Simulation summary

At the LDA level, Ta2AlSn3 [Fmm2] (remark: doubtful: it includes the strain energy of another functional's geometry) shows a mixing enthalpy with respect to I4/mcm TaSn2 and I4/mcm TaAl2 of 44.62 meV/atom.

According to HSE06, WFe2ScN [P4/mmm] (remark: doubtful) has an average volume per atom of 13 Å^3/atom.

At the PBEsol level, Ca2FeWO6 [Fm-3m] shows a calculated band gap of 0.0 eV.

At the HSE06 level, In3Ge [I4/mmm, tetragonal] (remark: doubtful: it relaxed to a cell whose proportions differ from the given one's by over 8%; without LO-TO splitting) shows a top zone-centre optical mode of 120 1/cm.

At the HSE06+D3(BJ) level, TiTaCSe2 [P3m1, trigonal] shows a calculated band gap of 0.0 eV.

At the SevenNet-l3i5 (machine-learned potential) level, NiF3 (nickel trifluoride) [Pm-3m, cubic] (cell parameters taken from TiF3) (remark: without LO-TO splitting) shows a top zone-centre optical mode of 281 1/cm.

According to PBEsol, CaSb2SnO6 [R3, rhombohedral] (+2.25% shear, axes [1-100] and [0001]) has an elastic strain energy of 0.507 meV/atom and a shear stress σ_s of 0.453 GPa.

At the LDA level, Zr2VC3 [I4/mmm, tetragonal] shows a heat of formation of -0.6 eV atom⁻¹.

According to PET-OMat-S (machine-learned potential), TaMo5 [Cmmm, orthorhombic] has a wavenumber of the lowest-lying optical phonon at the Brillouin zone centre (negative if imaginary) of 152.7 1/cm.

At the SG4 level, MgZrIrAl [F-43m, cubic] shows a calculated direct gap E_g,dir of 1.452 eV.

At the LDA level, KNaSbH [P3m1, trigonal] (remark: doubtful: it includes the strain energy of another functional's geometry) shows a heat of formation of -0.3 eV atom⁻¹.

According to PBEsol, RhPdZnGe [P4mm, tetragonal] (remark: without LO-TO splitting) has a top zone-centre optical mode of 210 1/cm.

At the r2SCAN level, K2AgSbO4 [I-4] (remark: without LO-TO splitting) shows a top zone-centre optical mode of 699 1/cm.

According to r2SCAN+rVV10, GeClBr [C2/m, monoclinic] has an average volume per atom of 29 Å^3/atom.

At the PBEsol level, Ag2ZnSiTe4 [I-4, tetragonal] (cell parameters taken from Ag2ZnTiTe4) (remark: without LO-TO splitting) shows a top zone-centre optical mode of 323 1/cm.

At the PBEsol level, AlB3P2As2 [P3m1, trigonal] (biaxially strained by +1% in the (0001) plane) shows an average volume per atom of 15 Å^3/atom.

According to PBEsol, BaVBiO6 [P312] has a wavenumber of the lowest-lying optical phonon at the Brillouin zone centre (negative if imaginary) of -72.15 1/cm.

At the TM level, PbO2 (lead dioxide) [I4/m, tetragonal] (uniaxial strain ∥ [110]: -4.5%, transverse dimensions constant) shows a calculated direct gap E_g,dir of 0.878 eV.

According to LDA, MgBe3P2N6 [P1, triclinic] has a directional harmonic mean hole mass ⟨1/m_h*⟩⁻¹ of 2.490 m_e and a mixing enthalpy with respect to Cmc21 Mg2PN3 and Cmc21 Be2PN3 of 37.28 meV/atom.

According to PET-OMAD-S (machine-learned potential), Hf4GeC2P [P-6m2, hexagonal] has a wavenumber of the lowest-lying optical phonon at the Brillouin zone centre (negative if imaginary) of 71.98 1/cm.

According to PBEsol, CdSbP [I212121, orthorhombic] has a heat of formation of 0.0 eV atom⁻¹.

According to r2SCAN, Pb4ZnCuO6 [C2/m] (on the lattice of Ba4ZnCuO6) has a mean distance to the closest neighbouring atom of 2.052 Å and a mean distance between the lead site and the 7 closest atoms of 2.777 Å.

At the HSE12s level, Mn2GaGe [I4mm] (remark: doubtful: it relaxed to a cell whose proportions differ from the given one's by over 8%) shows an average volume per atom of 18 Å^3/atom.

At the RPA@r2SCAN level, Be4SO3 [P-43m, cubic] shows a mixing enthalpy with respect to F-43m BeS and F-43m BeO of 291.9 meV/atom.

At the TPSS level, Pb3MgS4 [Amm2] (remark: doubtful: it includes the strain energy of another functional's geometry) shows a heat of formation of -0.7 eV atom⁻¹.

At the PET-OMat-S (machine-learned potential) level, Lu4SnC2Sb [P-6m2, hexagonal] shows an average volume per atom of 21 Å^3/atom.

At the optB88-vdW level, L1₂-ordered Pt3Ag shows a wavenumber of the lowest-lying optical phonon at the Brillouin zone centre (negative if imaginary) of 115.7 1/cm.

At the r2SCAN level, AuPt [P-6m2] (remark: without LO-TO splitting) shows a top zone-centre optical mode of 124 1/cm.

At the r2SCAN level, Fe2PtPd [P4/mmm, tetragonal] (biaxially strained by +1.6% in the (001) plane) shows a wavenumber of the lowest-lying optical phonon at the Brillouin zone centre (negative if imaginary) of 107.0 1/cm.

At the r2SCAN+D3(BJ) level, Ti3S5Se [Cm] (on the lattice of Hf3S5Se) shows a mean distance to the closest neighbouring atom of 2.455 Å and a mean distance between the titanium site and the 6 closest atoms of 2.497 Å.

According to WC, Ag5Pd [P-62m, hexagonal] (cell parameters taken from Ag5In) has a DOS within ~0.2 eV of E_F of 0.301 states/eV per atom.

At the PBEsol level, KRb3Zn2Se4 [Cm] shows a polycrystalline shear modulus in the Voigt-Reuss-Hill approximation of 9.83 GPa, a Hill Young's modulus E_H of 25.68 GPa, a highest Γ-point phonon frequency of the simulation cell of 220.6 1/cm, a mixing enthalpy with respect to Ibam K2ZnSe2 and Ibam Rb2ZnSe2 of 2.263 meV/atom, a ν_VRH of 0.306 and a longitudinal wave speed c_L in a polycrystal of 2.964 km/s.